Calculated properties

TlNbCl6 (C2/c) was studied in derived from perturbation theory for the dielectric response (r²SCAN), where its largest principal refractive index equals 2.14 and its largest principal value of Z*(Nb) equals 6.50 e.
Br3 O1 W1 (#2) was studied in derived from perturbation theory for the dielectric response (r²SCAN), where its largest principal refractive index equals 2.81 and its largest principal value of Z*(W) equals 11.54 e.